gaseous TiCl3(OCH2CF3) (name: trichloro(2,2,2-trifluoroethoxo)titanium) was studied in ωB97M-V//ωB97X-D3(BJ), where its change in the cation's energy on relaxing from the neutral's geometry (the cation is rearranged) equals -0.81 eV and its change in the anion's energy on relaxing from the neutral's geometry equals -0.80 eV. Within HSE06 hybrid DFT, interstitial Cu in beta-Ga2O3 (space group C2/m) (charge +1) is found to have a distance from Cu to O (the 2 nearest O) of 1.80 Å, a stretching force constant between Cu and O (the 2 nearest O) of 17.7 eV/Å², a distance from Cu to Ga (the 2 nearest Ga) of 2.44 Å and a stretching force constant between Cu and Ga (the 2 nearest Ga) of 4.0 eV/Å². Within HSE06 on r2SCAN geometries, an O atom (bonded to 2 In and 1 Ga; 3.97 Å from the defect) at interstitial H (charge +1; as a hydroxyl; nearest metals In at 2.5 Å, In at 2.7 Å, Ga at 2.7 Å, Ga at 2.9 Å and In at 3.1 Å) in glassy InGaZnO$_{4}$ (remark: such values missed their lab check; a learned potential made the glass) is found to have a quadrupole coupling C_Q of ¹⁷O of 5.55 MHz. gaseous Ge(dmamp)2⁺ (doublet, cation of: bis(1-dimethylamino-2-methyl-2-propoxo)germanium) was studied in ωB97X-D3(BJ), where its Ge-O distance (center to ligand) equals 1.783 Å, its Ge-N distance (center to ligand) equals 2.142 Å, its N-Ge-N angle equals 177 degrees, its smallest N-Ge-O angle equals 88 degrees, its largest N-Ge-O angle equals 94 degrees and its O-Ge-O angle equals 113 degrees. CH$_{2}$NH(ads) → CH$_{2}$N(ads) + H(ads) on the Ru(10$\bar{1}$5) surface was studied in rev-vdW-DF2, where its N-H distance in the transition state (breaking bond) equals 1.53 Å, its magnitude of the transition state's imaginary frequency (rigid slab) equals 1278 cm-1, its net Bader charge on the adsorbate in the transition state equals -0.58 e and its zero-point correction to the forward barrier equals -0.25 eV. Within HSE06+D3(BJ), an O dangling bond (backed by two Al) with F in place of the O near the interface of amorphous Al2O3 on monolayer MoS2 (2.0 Å into the amorphous Al2O3 from interface 2) (remark: one site in one model) is found to have a net spin moment (charge state 0) of 0.00 μB, a length of the F atom's shortest bond, to Al (charge state 0) of 1.768 Å and an intrinsic atomic orbital (IAO) charge of the F atom (charge state 0) of -0.52 e. MoOCl4 adsorbed on a full inhibitor layer of 3-hexyne (bound by hexyne → C6H9* + ½ H2; 3.4 per nm²) on bare W(110) (1.48 nm² cell) was studied in transition-state theory on optB88-vdW//r2SCAN+rVV10 (remark: not checked against measurements; each molecule is taken to wait as the bound ion; the adsorbed precursor is ionized, so this holds only at about one per cell; with estimated vibrations), where its Arrhenius activation energy of molecular desorption (400 °C) equals 1.50 eV, its log10 of the rate constant of molecular desorption in s⁻¹ (250 °C) equals 2.1, its log10 of the rate constant of molecular desorption in s⁻¹ (400 °C) equals 5.3 and its log10 of the rate constant of molecular desorption in s⁻¹ (550 °C) equals 7.4. a Si dangling bond (three Si back bonds) near the interface of HfO$_{2}$/SiO$_{2}$/Si(001) (0.6 Å into the Si from interface 1, the upper (001) face of Si against SiO2) was studied in r2SCAN meta-GGA (remark: one site in one model; the same calculation in HSE06 failed its lab check), where its transition level above valence band of Si (0/-1) equals 0.57 eV. Within HSE06 hybrid DFT, Y$_{3}$Ge$_{4}$ (space group Cmcm) (r2SCAN structure, axes a < b < c) is found to have a ballistic conductance per area (across the (001) plane) of 0.274 ×10¹⁵ S/m², a ballistic conductance per area (across the (100) plane) of 0.290 ×10¹⁵ S/m², a ballistic conductance per area (across the (010) plane) of 0.224 ×10¹⁵ S/m², a ballistic conductance per area (across the (110) plane) of 0.284 ×10¹⁵ S/m², a ballistic conductance per area (across the (101) plane) of 0.288 ×10¹⁵ S/m² and a ballistic conductance per area (across the (011) plane) of 0.231 ×10¹⁵ S/m². Within PBEsol + dilute-defect thermodynamics, a vacant Ni site (Vac$_\text{Ni}$) in Al$_{3}$Ni$_{5}$ (space group Cmmm) (site of multiplicity 4 and symmetry 2mm, with the a axis shorter than b) (remark: the same calculation in r2SCAN missed its lab check on diffusion in compounds) is found to have an effective (Arrhenius) formation energy at 300 °C (stoichiometric crystal) of 1.00 eV, an effective (Arrhenius) formation energy at 300 °C (0.2 at.% excess Al) of 0.84 eV and an effective (Arrhenius) formation energy at 300 °C (0.2 at.% excess Ni) of 1.17 eV. Within transition-state theory with Eckart tunneling on PW6B95-D3(BJ)//ωB97X-D3(BJ), the protonolysis reaction AlH(CH$_{3}$)$_{2}$(g) + H$_{2}$O$_{2}$(g) → Al(CH$_{3}$)$_{2}$(OOH)(g) + H$_{2}$(g) (remark: the same calculation in ωB97M-V missed its lab check on rates; overstated, as the saddle lies below the reactants) is found to have a log10 of the rate constant in cm³ molecule⁻¹ s⁻¹ (100 °C, high-pressure limit) of -11.5, a log10 of the rate constant in cm³ molecule⁻¹ s⁻¹ (200 °C, high-pressure limit) of -12.0, a log10 of the rate constant in cm³ molecule⁻¹ s⁻¹ (300 °C, high-pressure limit) of -12.3 and a log10 of the rate constant in cm³ molecule⁻¹ s⁻¹ (400 °C, high-pressure limit) of -12.5. Within ωB97M-V//ωB97X-D3(BJ), gaseous RuS2 (name: ruthenium disulfide) (remark: not checked against measurements; a ground state's spin is unsure) is found to have a vertical electron affinity of 2.47 eV, an adiabatic electron affinity of 2.69 eV and an anion vertical detachment energy of 2.93 eV. Within RPBE//r2SCAN+rVV10, the reaction 2 N (adatoms) → N2(g) (desorption of a group V dimer) at two adatoms in neighbouring hollows (bare N and bare N) on clean AlN(0001) with N adatoms (not counting the cost of moving one adatom there from the 2×2 pattern, 1.00 nm² cell) (remark: not checked against measurements; its electronic state is in doubt; the products lie above the transition state; the saddle covers only part of the step) is found to have an activation barrier of 2.99 eV. Within optB88-vdW//rev-vdW-DF2, AlF* on Al/Rh-terminated RhAl(110) (1.01 nm² cell) (remark: not checked against measurements; the surface itself rearranges; at best metastable in rev-vdW-DF2; lies above a mixture of thinner and denser layers in rev-vdW-DF2) is found to have a mean adsorption energy per adsorbate (negative if bound) (12.9 per nm²) of -2.16 eV. The reaction Ru(PhEt)(Et-chd) → Ru(PhEt)* + Et-chd (Ru(PhEt)(Et-chd) = (1-ethyl-1,4-cyclohexadiene)(ethylbenzene)ruthenium) on a-Al$_{2}$O$_{3}$ with a surface OH coverage of 7.2 per nm² (1.11 nm² cell) was studied in rev-vdW-DF2//r2SCAN+rVV10 (remark: r2SCAN+rVV10 missed its lab check on barriers; a lower path may exist; from a constrained structure, not a true saddle; one patch of a glass that a learned potential made; the slab has a lower form), where its activation barrier (from the adsorbed state) equals 2.54 eV and its transition-state energy (relative to the separated reactants) equals 1.48 eV. CH$_{2}$CO(ads) → CH$_{2}$C(ads) + O(ads) on the Rh(111) surface was studied in harmonic transition-state theory on r2SCAN+rVV10//rev-vdW-DF2 (remark: the same calculation in rev-vdW-DF2 missed its lab check on barriers; the slab's lower magnetic state isn't used), where its log10 of the forward rate constant in s⁻¹ (200 °C) equals -1.7, its log10 of the forward rate constant in s⁻¹ (300 °C) equals 0.9, its log10 of the forward rate constant in s⁻¹ (400 °C) equals 2.7, its log10 of the backward rate constant in s⁻¹ (300 °C, per site at unit coverages) equals -2.2 and its log10 of the reaction probability per collision from the gas (300 °C) equals -0.1. an isolated neutral Ca–Co atom pair (lowest electronic state found, relative to the separate atoms) was studied in scalar-relativistic MP2 (remark: not checked against measurements), where its interaction energy (0.2 Å apart) equals 10133.4 eV, its interaction energy (0.25 Å apart) equals 6271.0 eV, its interaction energy (0.3 Å apart) equals 4025.0 eV, its interaction energy (0.35 Å apart) equals 2696.2 eV, its interaction energy (0.4 Å apart) equals 1887.3 eV and its interaction energy (0.45 Å apart) equals 1374.6 eV. Within r2SCAN+rVV10, a C atom (in C6H6N; bonded to 2 C and N) of the adsorbed product of the step OH* + aniline → NHPh* + H2O on amorphous SiO$_{2}$ surface at a coverage of 4.1 OH per nm² (coverage 0.69 per nm²) (remark: one small patch, and a learned potential made the glass; the surface is metastable, as it has a lower form; the product may have lower forms) is found to have a bond length C-C of 1.40 Å, a bond length C-N of 1.40 Å and a height above the adsorbate-free surface's top heavy atom of 0.1 Å. Within rev-vdW-DF2, a layer of adsorbed C5H5 on a Mo(111) slab (1.55 nm² cell) is found to have a work function (5.2 per nm²) of 4.05 eV and a mean Bader charge per adsorbate (5.2 per nm²) of -0.53 e. the sigma-11 coincidence site lattice boundary on (113) with symmetric tilt about [1$\bar{1}$0] in fcc iridium was studied in r2SCAN meta-GGA, where its shortest Ir-Ir distance equals 2.58 Å. Within r2SCAN-D4//ωB97X-D3(BJ), gaseous ZnEt2(OH2) (name: aquadiethylzinc) (remark: not checked against measurements; the ion is at best metastable) is found to have an anion vertical detachment energy (the anion is in loosely held pieces) of 0.74 eV. Within r2SCAN meta-GGA, a vacancy of Ga in zinc-blende GaAs (space group F-43m) (in its lowest form at each charge) is found to have a transition level above valence band (-2/-3) of 0.55 eV, a pressure coefficient of the transition level's height above the valence band (-2/-3) of 4 meV/GPa and a pressure coefficient of the transition level's depth below the conduction band (-2/-3) of 107 meV/GPa. ZrCl4 adsorbed on aminated monoclinic HfO2(001), with 3.8 bridging NH2 and 3.8 bridging OH per nm² (coverage 0.95 per nm², intact) was studied in RPBE-D3//r2SCAN+rVV10 (remark: not checked against measurements; the surface is metastable, as it has a lower form), where its adsorption energy (negative if bound) equals -1.81 eV. Ti on Hf's site near the interface of amorphous HfO2 on amorphous SiO2 (0.4 Å into the amorphous HfO2 from interface 2, at a site bonded to 7 O) was studied in HSE06 hybrid DFT (remark: one site in one model), where its net spin moment (charge state -1) equals 1 μB, its length of the Ti atom's shortest bond, to O (charge state -1) equals 1.881 Å, its intrinsic atomic orbital (IAO) charge of the Ti atom (charge state -1) equals 1.44 e and its largest Hirshfeld spin of one atom, on Ti (charge state -1) equals 0.88 μB.